Computed values

With PET-OMat-S (machine-learned potential), we obtain for MoZn3 (Pm-3m) a heat of formation of -0.03 eV atom⁻¹. With DFT-r2SCAN, we obtain for Ga-site Ge (site 4 of 7) in AlGa7P2Sb6 (Cm) (substitution level 1/21) a unit cell dimension a of 7.352 Å, a b-axis length of 4.244 Å, a unit cell dimension c of 27.59 Å, an average distance from the dopant site to its 4 nearest neighbors of 2.558 Å and a relative change in volume per atom of 0.376 %. Calculations on MoNb3Ta (P-1) with r2SCAN+SOC yield a computed band-gap energy of 0.00 eV. With DFT-r2SCAN, we obtain for the (100) surface of Ti4NbGa3 (I4/mmm) (8.7 Å film) a DOS near E_F (about ±0.2 eV) of 0.920 states/eV per atom. With SG4, we obtain for a neutral Rh-on-Ni antisite in NiRh3 (Pmmm) (supercell size: 32 atoms, chemical potential limit: Rh-rich) (remark: doubtful: it includes the strain energy of another functional's geometry) a ΔE_f of 0.07 eV. With DFT-HSE06, we obtain for a neutral vacant In site in AlGa3InN5 (Imm2) (simulation box of 50 atoms) (remark: doubtful) a computed maximum bandgap in the neighbourhood of the Fermi energy of 0.949 eV. With DFT-PBEsol, we obtain for a CoMnS3(010) slab (P2_1/m) (8.2 Å thick layer) (remark: doubtful) a mean nearest-neighbor separation of 2.145 Å, a distance between the top and bottom atomic planes of the slab of 6.954 Å and a separation of the closest pair of atoms of 2.068 Å. Calculations on Al3La2SiZn4 (C222) with DFT-HSE06 yield a DOS near E_F (about ±0.4 eV) of 0.229 states/eV per atom.